Computed values

According to SevenNet-0 (machine-learned potential), NaBiSSe (space group Pmn21, orthorhombic) has a formation energy per atom of -0.62 eV per atom.
According to r²SCAN+D3(BJ), Ti2ZrSe4Te2 (space group C2/m, monoclinic) has a formation energy per atom of -1.22 eV per atom.
According to DFT-PBE, GeSi5C5Sn (space group P3m1, trigonal) has a formation energy per atom of 0.21 eV per atom.
At the SevenNet-l3i5 (machine-learned potential) level, BaSnO2 (space group P21/c) shows a formation energy per atom of -2.00 eV per atom.
At the PET-OMAD-S (machine-learned potential) level, SnSi4 (space group C2, monoclinic) shows a formation energy per atom of 0.07 eV per atom.
At the DFT-PBE level, PbFCl (space group P63/mmc) shows a formation energy per atom of -1.74 eV per atom. Experimentally, PbFCl (P4/nmm) has a formation enthalpy of -1.847 eV/atom (298 K).
According to DFT (LDA), KLiTaNbO6 (space group F-43m, cubic) has a formation energy per atom of -2.90 eV per atom.
At the DFT-PBE level, Ru2RhAl3 (space group P-3m1, trigonal) shows a formation energy per atom of -0.82 eV per atom.
At the MACE-MPA-0 (machine-learned potential) level, Al2AsP (space group P3m1, trigonal) shows a formation energy per atom of -0.55 eV per atom.
According to DFT-PBEsol, MgGaAl14 (space group R-3m) (remark: doubtful: it includes the strain energy of another functional's geometry) has a formation energy per atom of -0.01 eV per atom.
According to PBE+D3(BJ), In3Ga3As5P (space group Cm, monoclinic) (remark: doubtful: it includes the strain energy of another functional's geometry) has a formation energy per atom of -0.21 eV per atom.
According to MACE-MPA-0 (machine-learned potential), Ba2Mg (space group I4/mcm, tetragonal) has a formation energy per atom of 0.01 eV per atom.
At the DFT-PBE level, NbTa2O6 (space group P-3m1, trigonal) shows a formation energy per atom of -2.30 eV per atom.
At the DFT-PBE level, AgCuAl2O4 (space group P-6m2, hexagonal) shows a formation energy per atom of -1.97 eV per atom.
At the PBE+D3(BJ) level, ScSbTe3 (space group P2/m) shows a formation energy per atom of -0.65 eV per atom.
According to DFT-PBEsol, GeCO4 (space group P1, triclinic) has a formation energy per atom of -1.33 eV per atom.
At the DFT-PBEsol level, GeSi5 (space group Pm, monoclinic) shows a formation energy per atom of 0.01 eV per atom.
According to MACE-MPA-0 (machine-learned potential), Ba2TiNbS6 (space group P-3m1, trigonal) has a formation energy per atom of -1.56 eV per atom.
At the PET-MAD-S 1.6 (machine-learned potential) level, Ta2NbN3 (space group P3, trigonal) shows a formation energy per atom of -1.31 eV per atom.
According to rSCAN, Al3As2Sb (space group I-4m2, tetragonal) (remark: doubtful: it includes the strain energy of another functional's geometry) has a formation energy per atom of -0.48 eV per atom.
At the DFT-PBEsol level, Hf2Ti2VN5 (space group Imm2, orthorhombic) shows a formation energy per atom of -1.71 eV per atom.
At the DFT (LDA) level, ZrTiSi2 (space group Pmc21, orthorhombic) (remark: doubtful: it includes the strain energy of another functional's geometry) shows a formation energy per atom of -0.91 eV per atom.
At the DFT-r2SCAN level, InGaAl2O6 (space group R3) shows a formation energy per atom of -2.57 eV per atom.
According to rev-vdW-DF2, Mo3Ag2 (space group C2/m) (remark: doubtful: it includes the strain energy of another functional's geometry) has a formation energy per atom of 0.50 eV per atom.
At the PET-OMat-S (machine-learned potential) level, Pt2GeSi (space group P21/m) shows a formation energy per atom of -0.57 eV per atom.
At the DFT-PBE level, TiSiO4 (titanium orthosilicate) (space group Cmmm, orthorhombic) shows a formation energy per atom of -2.71 eV per atom.
According to DFT-PBE, δ′-niobium(III) nitride (space group P63/mmc, hexagonal) has a formation energy per atom of -1.15 eV per atom. In the lab, NbN (phase not stated) shows a formation enthalpy of -59 kcal/mol (298 K).
According to DFT-PBEsol, Al2Ga2P3As (space group Amm2, orthorhombic) has a formation energy per atom of -0.46 eV per atom.
At the DFT-PBE level, Si3GeO8 (space group P3m1, trigonal) shows a formation energy per atom of -2.45 eV per atom.
According to PBE+D3(BJ), TaMoS4 (space group Cm, monoclinic) has a formation energy per atom of -1.10 eV per atom.
According to DFT-PBE, Co2Ta3Nb3S12 (space group P321, trigonal) (remark: doubtful: it includes the strain energy of another functional's geometry) has a formation energy per atom of -1.00 eV per atom.
According to PET-OMAD-S (machine-learned potential), YHf2B6 (space group R-3m, rhombohedral) has a formation energy per atom of -0.90 eV per atom.